Computed values

Pt_{Mg} in MgO (charge -1, spin 1/2, about D4h symmetry, nucleus: Mg with 6 O at 1.99 to 2.12 Å, 4.23 Å from the atom with the most spin, mean of 4 alike) was studied in HSE (remark: the isotropic part lacks core polarization), where its A_iso(²⁵Mg) equals -4.28 MHz and its anisotropic ²⁵Mg hyperfine coupling constant b (A∥ = a + 2b) equals -0.36 MHz.